DFT results

| Crystal | Functional | Remark | Eth (thermochemical, 0 K) [eV] |
|---|---|---|---|
| formation of the RuO⁺/Br⁻ ion pair in electron collisions with free RuOBr molecules | r²SCAN-D4//ωB97X-D3(BJ) | not checked against measurements; a ground state's spin is unsure | 9.03 |